formula; space group; system; method; electron effective mass [electron masses]
cubic AlGe2TaO6; Fm-3m; at 2.5 GPa; r2SCAN+rVV10; 0.29
orthorhombic Rb2S3; Cmc21; +1% biaxial strain in the (100) plane, other dimensions held; DFT-PBE; 0.67